## ZnCu7Ca2 in P-4m2
DFT-r2SCAN results
plasma energy: 5.44 eV
vF,rms: 7.02 ×10⁵ m/s
ρ·λ: 12.3 ×10⁻¹⁶ Ω m²
smallest principal plasma frequency: 4.49 eV
ωp,max: 5.86 eV
ρ0λ along the best axis: 10.9 ×10⁻¹⁶ Ω m²